1. amorphous InGaZnO4 with a low mass density of 5.24 g cm⁻³, 24 Ga atoms, defect-free, melt-quenched sample 8: HSE06 on r2SCAN geometries (remark: such values missed their lab check; a learned potential made the glass) ⁷¹Ga C_Q magnitude averaged over all sites 14.5 MHz, ⁷¹Ga QCC C_Q (mean magnitude over the 23 atoms with oxygen coordination number 4) 14.7 MHz